First-principles data

Formula & Symmetry & System & Method & Result \\
\hline
monoclinic AlTl$_2$TeI$_3$ & P2$_1$, monoclinic & - & DFT (r2SCAN) & D$_{calc}$ 5.38 g/cm^3; formation energy ΔE$_{cp}$ relative to the most competing phases 45 meV atom⁻¹; cohesive energy per atom 2.66 eV/atom \\
hexagonal Al$_9$Co$_2$Eu & P6/mmm, hexagonal & - & DFT (r2SCAN) & D$_{calc}$ 4.14 g/cm^3; formation energy ΔE$_{cp}$ relative to the most competing phases -33 meV atom⁻¹; cohesive energy per atom 4.07 eV/atom; DOS at the Fermi level 0.16 per eV per atom \\
NV⁻ in 3C-SiC with cap Ge+Ge at (0, +0.6, 0)% strain, 0.9% ¹³C and 4.7% ²⁹Si & - & - & r2SCAN hyperfine tensors in a cluster-correlation expansion & T$_2$,Ramsey 0.427 µs; Hahn-echo T2 1.43 ms \\
Ge3Ir2Te3 & R-3 & - & DFT (r2SCAN) & magnetization M 0.00 μ_B/atom \\
cubic PaCu$_3$Te$_4$ & P-43m, cubic & - & r2SCAN+rVV10 & heat of formation -0.25 eV/atom \\
orthorhombic NbCsB$_2$O$_6$ & Pmn2$_1$, orthorhombic & - & hybrid DFT (HSE06) & calculated energy band gap 4.82 eV \\
monoclinic OsLi$_4$O$_6$ & C2/m, monoclinic & (010) slab & HSE06, with the vacuum from r2SCAN+rVV10 & E$_{vac}$ − E$_{VBM}$ (HSE06) 7.16 eV; EA (HSE06, most stable surface) 5.00 eV \\
triclinic GdCs$_5$O$_4$ & P-1, triclinic & - & DFT (r2SCAN) & D$_{calc}$ 5.25 g/cm^3; formation energy ΔE$_{cp}$ relative to the most competing phases 8 meV atom⁻¹; cohesive energy per atom 3.67 eV/atom \\
Y2NiIr & Fm-3m & (110) surface, no spin & DFT (r2SCAN) & surface energy per unit area 1.29 J m-2 \\
tetragonal Ga$_2$Os$_2$Ti & I4/mmm, tetragonal & - & DFT (r2SCAN) & heat of formation -0.47 eV/atom \\
CdTe:P (N_P = 10^18.8 cm⁻³, T$_{growth}$ = 1000 °C, anion share = 0.3) & - & - & VASP (PBEsol with hybrid band edges) & decimal logarithm of the hole number density per cubic centimetre 18.28; log10 of the compensating charge density in cm⁻³ 18.56; log₁₀ of the solubility C$_{sol}$ in cm⁻³ 18.90; supersaturation expressed as a chemical potential difference -0.0443 eV \\
cubic Rh$_2$ZrLa & Pm-3m, cubic & - & r2SCAN+rVV10 & magnetization M 0.00 μ_B/atom \\